Computed values

zinc-blende GaAs (space group F-43m), Zn on Ga's site next to interstitial H, charge 0
functional: r2SCAN
remark: such values missed their lab check, which had only other elements; one k-point can split like atoms by about 0.3 eV
initial-state Ga 2p BE shift vs. the perfect crystal (avg. of 3 atoms, 3.8 Å from defect center): 0.05 eV
initial-state Ga 2p BE shift vs. the perfect crystal (avg. of 4 atoms, 4.0 Å from defect center): -0.04 eV
initial-state Ga 2p core-level shift ΔE_B with respect to the perfect crystal for the atom at 4.3 Å from the defect centre: -0.07 eV
initial-state Ga 2p BE shift vs. the perfect crystal (avg. of 2 atoms, 4.4 Å from defect center): -0.08 eV

β-gallium oxide, interstitial O neighboring a Ti dopant on a Ga site (O_i–Ti_Ga), charge state +1, Ga site with 6 O neighbours at 1.94–2.07 Å and O site with 3 Ga neighbours at 1.84–1.94 Å
functional: r2SCAN
remark: such values missed their lab check, which had only other elements
initial-state Ga 2p core-level shift ΔE_B with respect to the perfect crystal for the atom at 2.7 Å from the defect centre: 0.81 eV
initial-state Ga 2p core-level shift ΔE_B with respect to the perfect crystal for the atom at 2.8 Å from the defect centre: 0.36 eV
initial-state Ga 2p BE shift vs. the perfect crystal (avg. of 2 atoms, 3.0 Å from defect center): 0.52 eV
initial-state Ga 2p core-level shift ΔE_B with respect to the perfect crystal for the atom at 3.9 Å from the defect centre: 0.30 eV